Relaxed structures from a DFT study of interstitial H at the Ga core of the perfect 60° dislocation in GaAs (F-43m)

They can include metastable forms and reference structures, such as a clean host or a free molecule. Learned potentials proposed many of the starting structures, and made any amorphous part.

The defect in the perfect supercell (As288Ga288H, net moment 0.9 μB), relaxed in r2SCAN:
577
Lattice="20.8284 -19.6372 0 20.8284 19.6372 0 0 0 16.0337" pbc="T T T"
Ga 20.827 -19.633 0
As 20.832 -17.177 -0.001
Ga 23.144 -16.362 0
As 16.194 -13.927 -0.001
As 23.144 -13.907 0
Ga 18.506 -13.101 0
Ga 25.457 -13.09 0
As 11.574 -10.639 0
As 18.512 -10.64 0
As 25.456 -10.636 0
Ga 13.887 -9.821 0
Ga 20.826 -9.82 0
Ga 27.769 -9.819 0
As 13.887 -7.363 0
As 20.827 -7.363 0
As 27.764 -7.368 0
Ga 9.259 -6.545 0
Ga 16.201 -6.545 0
Ga 23.142 -6.544 0
Ga 30.074 -6.546 0
As 9.26 -4.088 0
As 16.201 -4.088 0
As 23.141 -4.089 0
As 30.081 -4.101 0
As 37.037 -4.075 -0.001
Ga 4.631 -3.268 0
Ga 11.573 -3.271 0
Ga 18.515 -3.27 0
Ga 25.456 -3.271 0
Ga 32.399 -3.244 0
H 34.716 -2.336 -0.002
As 4.634 -0.814 0
As 11.574 -0.814 0
As 18.514 -0.814 0
As 25.453 -0.816 0
As 32.28 -0.796 0
As 39.344 -0.81 -0.001
Ga 34.715 -0.683 0
Ga 6.946 0.004 0
Ga 13.887 0.004 0
Ga 20.828 0.003 0
Ga 27.769 0.002 0
As 34.716 2.253 0
As 6.946 2.46 0
As 13.888 2.46 0
As 20.83 2.458 0
As 27.772 2.457 0
Ga 36.949 3.237 0
Ga 9.26 3.278 0
Ga 16.202 3.279 0
Ga 23.145 3.276 0
Ga 30.09 3.268 0
As 9.26 5.734 0
As 16.202 5.734 0
As 23.145 5.731 0
As 30.089 5.728 0
Ga 25.46 6.548 0
Ga 32.408 6.538 0
Ga 11.574 6.554 0
Ga 18.517 6.551 0
As 11.575 9.01 0
As 18.517 9.006 0
As 25.46 9.003 0
Ga 13.888 9.835 0
Ga 20.831 9.825 0
Ga 27.774 9.821 0
As 13.888 12.292 0
As 20.831 12.28 0
As 27.773 12.277 0
Ga 16.206 13.109 0
Ga 23.145 13.097 0
As 23.146 15.552 0
Ga 18.518 16.367 0
Ga 33.598 3.235 1.936
Ga 19.672 -16.356 2.002
As 19.675 -13.902 2.004
As 26.617 -13.905 2.004
Ga 15.041 -13.099 1.998
Ga 21.988 -13.086 2.004
As 15.044 -10.638 2.003
As 21.987 -10.632 2.004
As 28.931 -10.632 2.004
Ga 10.417 -9.821 2.004
Ga 17.357 -9.82 2.004
Ga 24.3 -9.815 2.004
Ga 31.244 -9.811 2.005
As 10.417 -7.363 2.004
As 17.357 -7.363 2.004
As 24.299 -7.361 2.005
As 31.244 -7.357 2.003
Ga 12.73 -6.545 2.004
Ga 19.671 -6.544 2.004
Ga 26.613 -6.542 2.004
Ga 33.557 -6.529 2.008
As 5.789 -4.087 2.004
As 12.731 -4.089 2.004
As 19.671 -4.088 2.004
As 26.61 -4.088 2.006
As 33.556 -4.077 2.01
Ga 8.102 -3.27 2.004
Ga 15.044 -3.271 2.004
Ga 21.985 -3.271 2.004
Ga 28.927 -3.275 1.998
Ga 35.875 -3.244 2.006
As 1.163 -0.812 2.003
As 8.104 -0.814 2.004
As 15.044 -0.814 2.004
As 21.984 -0.815 2.004
As 28.909 -0.817 2.014
Ga 3.475 0.004 2.004
Ga 10.417 0.004 2.004
Ga 17.358 0.004 2.004
Ga 24.298 0.002 2.004
Ga 31.211 0.027 2.022
Ga 38.221 0.029 2.021
As 3.475 2.459 2.004
As 10.417 2.46 2.004
As 17.359 2.46 2.004
As 24.301 2.458 2.004
As 31.252 2.476 2.01
As 38.189 2.477 1.993
Ga 5.788 3.277 2.005
Ga 12.731 3.279 2.004
Ga 19.674 3.277 2.004
Ga 26.617 3.273 2.005
As 12.731 5.734 2.004
As 19.674 5.732 2.004
As 26.617 5.729 2.004
As 33.562 5.708 1.997
Ga 21.989 6.55 2.004
Ga 28.932 6.546 2.002
Ga 8.102 6.551 2.005
Ga 15.045 6.554 2.004
As 15.045 9.01 2.003
As 21.988 9.005 2.004
As 28.93 9.003 2.004
Ga 17.36 9.826 2.004
Ga 24.303 9.822 2.004
As 17.36 12.28 2.005
As 24.303 12.277 2.004
Ga 19.673 13.099 2.004
Ga 26.616 13.095 2.004
As 19.677 15.554 2.006
Ga 21.989 16.37 2.006
As 35.936 -0.795 2.106
As 20.832 -17.178 4.006
Ga 23.144 -16.361 4.008
As 16.2 -13.909 4.007
As 23.145 -13.905 4.008
Ga 18.513 -13.091 4.008
Ga 25.459 -13.087 4.009
As 11.575 -10.642 4.005
As 18.515 -10.634 4.009
As 25.459 -10.633 4.008
Ga 13.887 -9.821 4.007
Ga 20.828 -9.816 4.009
Ga 27.773 -9.813 4.008
As 13.887 -7.363 4.008
As 20.828 -7.361 4.009
As 27.773 -7.359 4.008
Ga 9.259 -6.544 4.008
Ga 16.201 -6.545 4.008
Ga 23.142 -6.543 4.009
Ga 30.088 -6.538 4.007
As 9.26 -4.088 4.007
As 16.2 -4.088 4.008
As 23.14 -4.088 4.009
As 30.083 -4.083 4.008
As 37.036 -4.101 4.011
Ga 4.633 -3.268 4.009
Ga 11.573 -3.271 4.008
Ga 18.514 -3.27 4.008
Ga 25.455 -3.27 4.01
Ga 32.401 -3.271 4.008
As 4.634 -0.814 4.008
As 11.574 -0.814 4.008
As 18.514 -0.814 4.008
As 25.447 -0.815 4.013
As 32.403 -0.81 4.005
As 39.365 -0.816 4.018
Ga 0.015 0.003 4.015
Ga 6.947 0.003 4.008
Ga 13.887 0.004 4.008
Ga 20.828 0.003 4.008
Ga 27.759 0.001 4.013
Ga 34.715 0.028 4.04
As 6.947 2.459 4.008
As 13.888 2.46 4.008
As 20.83 2.458 4.008
As 27.773 2.458 4.009
As 34.707 2.477 4.004
Ga 9.259 3.277 4.009
Ga 16.202 3.279 4.008
Ga 23.145 3.276 4.008
Ga 30.089 3.28 4.008
Ga 37.029 3.268 4.005
As 9.26 5.732 4.009
As 16.202 5.734 4.008
As 23.145 5.731 4.008
As 30.086 5.734 4.01
Ga 25.46 6.548 4.008
Ga 32.406 6.534 4
Ga 11.573 6.552 4.009
Ga 18.517 6.551 4.008
As 11.574 9.007 4.009
As 18.517 9.005 4.007
As 25.46 9.003 4.008
Ga 13.888 9.827 4.009
Ga 20.832 9.824 4.008
Ga 27.774 9.821 4.008
As 13.891 12.281 4.008
As 20.832 12.278 4.008
As 27.774 12.276 4.008
Ga 16.21 13.091 4.018
Ga 23.146 13.096 4.008
As 23.149 15.55 4.008
Ga 18.514 16.363 4.013
Ga 19.673 -16.363 6.011
As 19.673 -13.907 6.012
As 26.617 -13.905 6.013
Ga 15.045 -13.091 6.011
Ga 21.986 -13.089 6.012
As 15.044 -10.634 6.013
As 21.987 -10.633 6.013
As 28.931 -10.631 6.013
Ga 10.417 -9.82 6.01
Ga 17.358 -9.816 6.013
Ga 24.301 -9.815 6.013
Ga 31.245 -9.811 6.013
As 10.417 -7.363 6.011
As 17.358 -7.361 6.013
As 24.301 -7.36 6.013
As 31.246 -7.356 6.012
Ga 12.73 -6.545 6.012
Ga 19.671 -6.542 6.013
Ga 26.615 -6.541 6.013
Ga 33.561 -6.537 6.012
As 5.791 -4.087 6.012
As 12.73 -4.088 6.012
As 19.67 -4.087 6.013
As 26.613 -4.086 6.014
As 33.562 -4.083 6.014
Ga 8.104 -3.271 6.013
Ga 15.043 -3.27 6.012
Ga 21.984 -3.269 6.013
Ga 28.928 -3.268 6.013
Ga 35.882 -3.275 6.008
As 1.171 -0.815 6.017
As 8.105 -0.815 6.012
As 15.043 -0.814 6.012
As 21.982 -0.814 6.014
As 28.928 -0.813 6.013
As 35.877 -0.817 6.024
Ga 3.481 0.005 6.015
Ga 10.418 0.004 6.012
Ga 17.357 0.004 6.012
Ga 24.295 0.004 6.016
Ga 31.247 0.002 6.008
Ga 38.191 0.002 6.013
As 3.476 2.459 6.012
As 10.418 2.459 6.013
As 17.358 2.46 6.012
As 24.3 2.459 6.013
As 31.244 2.46 6.012
As 38.188 2.458 6.012
Ga 5.789 3.277 6.013
Ga 12.731 3.278 6.013
Ga 19.673 3.276 6.012
Ga 26.616 3.276 6.012
Ga 33.558 3.28 6.011
As 12.731 5.733 6.013
As 19.674 5.731 6.011
As 26.616 5.731 6.013
As 33.557 5.735 6.015
Ga 21.989 6.55 6.012
Ga 28.93 6.55 6.014
Ga 8.102 6.551 6.013
Ga 15.045 6.551 6.013
As 15.046 9.006 6.013
As 21.989 9.004 6.012
As 28.93 9.005 6.013
Ga 17.363 9.818 6.015
Ga 24.303 9.822 6.012
As 17.366 12.269 6.018
As 24.304 12.277 6.012
Ga 19.677 13.095 6.014
Ga 26.617 13.095 6.012
As 19.68 15.55 6.014
Ga 21.993 16.367 6.014
As 20.832 -17.179 8.016
Ga 23.145 -16.361 8.017
As 16.201 -13.908 8.017
As 23.145 -13.906 8.017
Ga 18.515 -13.091 8.017
Ga 25.459 -13.087 8.017
As 11.572 -10.631 8.017
As 18.515 -10.634 8.017
As 25.459 -10.632 8.017
Ga 13.887 -9.817 8.017
Ga 20.829 -9.816 8.017
Ga 27.773 -9.813 8.017
As 13.887 -7.361 8.017
As 20.829 -7.36 8.017
As 27.774 -7.358 8.017
Ga 9.26 -6.546 8.017
Ga 16.2 -6.543 8.017
Ga 23.143 -6.542 8.017
Ga 30.089 -6.538 8.017
As 9.261 -4.09 8.017
As 16.2 -4.087 8.017
As 23.142 -4.087 8.017
As 30.088 -4.084 8.017
As 37.033 -4.087 8.017
Ga 4.635 -3.269 8.017
Ga 11.574 -3.271 8.017
Ga 18.513 -3.269 8.017
Ga 25.456 -3.268 8.017
Ga 32.405 -3.266 8.017
As 4.64 -0.815 8.017
As 11.574 -0.815 8.017
As 18.512 -0.813 8.017
As 25.457 -0.814 8.017
As 32.401 -0.811 8.017
As 39.35 -0.815 8.016
Ga 0.006 0.003 8.017
Ga 6.95 0.004 8.017
Ga 13.887 0.004 8.017
Ga 20.825 0.005 8.017
Ga 27.773 0.003 8.017
Ga 34.719 0 8.017
As 6.947 2.459 8.017
As 13.888 2.459 8.017
As 20.829 2.459 8.017
As 27.772 2.459 8.017
As 34.714 2.458 8.017
Ga 9.26 3.278 8.017
Ga 16.201 3.277 8.017
Ga 23.144 3.277 8.017
Ga 30.088 3.273 8.017
Ga 37.029 3.272 8.017
As 9.26 5.733 8.017
As 16.203 5.732 8.017
As 23.145 5.732 8.017
As 30.086 5.731 8.017
Ga 18.519 6.546 8.017
Ga 25.459 6.549 8.017
Ga 11.574 6.552 8.017
Ga 32.399 6.552 8.017
As 11.575 9.007 8.017
As 18.521 8.998 8.017
As 25.46 9.004 8.017
Ga 13.889 9.826 8.017
Ga 20.833 9.822 8.017
Ga 27.773 9.823 8.017
As 13.889 12.28 8.017
As 20.835 12.276 8.017
As 27.774 12.277 8.017
Ga 16.206 13.095 8.017
Ga 23.149 13.095 8.017
As 23.152 15.549 8.017
Ga 18.519 16.366 8.017
Ga 19.673 -16.363 10.021
As 19.673 -13.907 10.021
As 26.617 -13.905 10.021
Ga 15.045 -13.091 10.022
Ga 21.986 -13.088 10.021
As 15.044 -10.634 10.021
As 21.987 -10.633 10.021
As 28.931 -10.631 10.021
Ga 10.417 -9.82 10.024
Ga 17.358 -9.816 10.021
Ga 24.301 -9.814 10.021
Ga 31.245 -9.811 10.021
As 10.417 -7.363 10.023
As 17.358 -7.36 10.02
As 24.301 -7.36 10.021
As 31.246 -7.356 10.022
Ga 12.73 -6.544 10.021
Ga 19.671 -6.542 10.021
Ga 26.616 -6.54 10.021
Ga 33.561 -6.537 10.022
As 5.791 -4.087 10.021
As 12.73 -4.088 10.021
As 19.67 -4.087 10.02
As 26.613 -4.086 10.02
As 33.562 -4.082 10.02
Ga 8.104 -3.271 10.021
Ga 15.044 -3.27 10.021
Ga 21.984 -3.269 10.02
Ga 28.929 -3.268 10.021
Ga 35.882 -3.275 10.025
As 1.171 -0.815 10.016
As 8.105 -0.815 10.021
As 15.043 -0.814 10.021
As 21.982 -0.814 10.019
As 28.928 -0.812 10.021
As 35.877 -0.817 10.01
Ga 3.481 0.005 10.019
Ga 10.418 0.004 10.021
Ga 17.357 0.005 10.021
Ga 24.296 0.004 10.018
Ga 31.247 0.003 10.025
Ga 38.191 0.003 10.02
As 3.476 2.46 10.021
As 10.417 2.459 10.021
As 17.358 2.46 10.021
As 24.3 2.459 10.021
As 31.244 2.46 10.021
As 38.188 2.458 10.021
Ga 5.789 3.278 10.021
Ga 12.731 3.278 10.021
Ga 19.673 3.276 10.022
Ga 26.616 3.276 10.022
Ga 33.558 3.28 10.022
As 12.731 5.733 10.021
As 19.674 5.731 10.022
As 26.616 5.731 10.021
As 33.557 5.735 10.019
Ga 21.989 6.55 10.022
Ga 28.93 6.55 10.02
Ga 8.102 6.552 10.021
Ga 15.045 6.552 10.021
As 15.046 9.006 10.021
As 21.989 9.004 10.022
As 28.93 9.005 10.021
Ga 17.363 9.818 10.018
Ga 24.304 9.822 10.022
As 17.366 12.27 10.016
As 24.304 12.277 10.022
Ga 19.677 13.095 10.02
Ga 26.618 13.095 10.022
As 19.681 15.55 10.019
Ga 21.993 16.367 10.019
As 20.832 -17.178 12.026
Ga 23.144 -16.36 12.025
As 16.201 -13.908 12.026
As 23.146 -13.905 12.025
Ga 18.513 -13.09 12.025
Ga 25.459 -13.087 12.025
As 11.575 -10.641 12.028
As 18.515 -10.634 12.024
As 25.459 -10.632 12.025
Ga 13.887 -9.82 12.026
Ga 20.829 -9.816 12.025
Ga 27.773 -9.813 12.025
As 13.887 -7.362 12.025
As 20.828 -7.36 12.024
As 27.773 -7.358 12.025
Ga 9.259 -6.544 12.026
Ga 16.201 -6.545 12.025
Ga 23.142 -6.542 12.025
Ga 30.088 -6.537 12.027
As 9.26 -4.088 12.026
As 16.2 -4.088 12.025
As 23.14 -4.088 12.024
As 30.084 -4.083 12.025
As 37.036 -4.101 12.021
Ga 4.633 -3.268 12.025
Ga 11.573 -3.27 12.025
Ga 18.514 -3.27 12.025
Ga 25.455 -3.27 12.024
Ga 32.401 -3.27 12.026
As 4.634 -0.814 12.025
As 11.574 -0.814 12.026
As 18.514 -0.814 12.025
As 25.448 -0.815 12.021
As 32.403 -0.81 12.029
As 39.365 -0.816 12.014
Ga 0.015 0.003 12.018
Ga 6.947 0.004 12.025
Ga 13.887 0.004 12.025
Ga 20.828 0.003 12.025
Ga 27.76 0.002 12.021
Ga 34.715 0.029 11.993
As 6.947 2.459 12.025
As 13.888 2.46 12.025
As 20.83 2.458 12.026
As 27.774 2.458 12.024
As 34.707 2.477 12.029
Ga 9.26 3.278 12.025
Ga 16.202 3.279 12.026
Ga 23.145 3.276 12.026
Ga 30.09 3.28 12.026
Ga 37.029 3.269 12.028
As 9.26 5.733 12.025
As 16.202 5.734 12.026
As 23.145 5.731 12.026
As 30.086 5.735 12.024
Ga 25.46 6.548 12.026
Ga 32.407 6.535 12.034
Ga 11.573 6.552 12.025
Ga 18.517 6.551 12.026
As 11.574 9.007 12.025
As 18.518 9.005 12.026
As 25.46 9.004 12.026
Ga 13.888 9.827 12.025
Ga 20.832 9.824 12.026
Ga 27.774 9.821 12.026
As 13.891 12.281 12.025
As 20.832 12.278 12.026
As 27.774 12.277 12.026
Ga 16.21 13.092 12.016
Ga 23.146 13.096 12.026
As 23.149 15.551 12.025
Ga 18.514 16.363 12.021
As 35.936 -0.795 13.926
Ga 19.672 -16.355 14.031
As 19.676 -13.901 14.029
As 26.617 -13.905 14.029
Ga 15.041 -13.098 14.035
Ga 21.988 -13.086 14.03
As 15.044 -10.638 14.03
As 21.987 -10.632 14.029
As 28.931 -10.632 14.029
Ga 10.417 -9.82 14.03
Ga 17.357 -9.82 14.03
Ga 24.301 -9.814 14.029
Ga 31.245 -9.811 14.029
As 10.417 -7.363 14.03
As 17.357 -7.362 14.029
As 24.299 -7.36 14.029
As 31.244 -7.357 14.031
Ga 12.73 -6.545 14.03
Ga 19.671 -6.544 14.029
Ga 26.613 -6.542 14.03
Ga 33.557 -6.529 14.026
As 5.789 -4.087 14.03
As 12.731 -4.088 14.03
As 19.671 -4.088 14.029
As 26.611 -4.087 14.028
As 33.557 -4.076 14.024
Ga 8.102 -3.27 14.03
Ga 15.044 -3.27 14.029
Ga 21.985 -3.27 14.029
Ga 28.927 -3.275 14.036
Ga 35.875 -3.244 14.027
As 1.163 -0.812 14.029
As 8.104 -0.814 14.03
As 15.044 -0.814 14.029
As 21.984 -0.815 14.029
As 28.91 -0.817 14.02
Ga 3.475 0.005 14.03
Ga 10.417 0.004 14.03
Ga 17.358 0.004 14.029
Ga 24.298 0.003 14.03
Ga 31.212 0.027 14.011
Ga 38.222 0.029 14.012
As 3.475 2.46 14.029
As 10.417 2.46 14.03
As 17.359 2.46 14.03
As 24.301 2.458 14.029
As 31.252 2.476 14.024
As 38.19 2.478 14.039
Ga 5.788 3.277 14.029
Ga 12.731 3.279 14.03
Ga 19.674 3.277 14.03
Ga 26.617 3.274 14.029
As 12.731 5.735 14.03
As 19.674 5.732 14.03
As 26.617 5.73 14.03
As 33.563 5.709 14.036
Ga 28.932 6.546 14.032
Ga 8.102 6.551 14.029
Ga 15.045 6.554 14.03
Ga 21.989 6.55 14.03
As 15.045 9.01 14.031
As 21.988 9.005 14.03
As 28.93 9.003 14.03
Ga 17.36 9.827 14.03
Ga 24.303 9.823 14.03
As 17.36 12.281 14.028
As 24.303 12.277 14.03
Ga 19.673 13.1 14.029
Ga 26.617 13.095 14.03
As 19.677 15.554 14.027
Ga 21.989 16.37 14.028
Ga 33.599 3.236 14.099
